Calculated properties

compound  symmetry  case  method  remark  result
ScZnAlO$_4$  R3m, #160  -  MACE-MPA-0 (machine-learned potential)  -  bulk elastic modulus 149 GPa
CoNiAl$_2$  Pmc2$_1$, #26  -  PET-OMat-S (machine-learned potential)  without LO-TO splitting  maximum zone-center phonon frequency (no LO-TO splitting) 404 cm-1
MgO  -  (001)-oriented slab, about 8 Å thick, with Cd for the outermost Mg  HSE06@PBE  -  calculated energy gap 1.5 eV
(0 1 0) TiMoSi$_2$ surface  P$\bar{6}$m2, #187  5.8 Å film  GGA-PBEsol  -  near-Fermi-level density of states (DOS, window half-width ≈ 0.2 eV) 1.011 states/eV per atom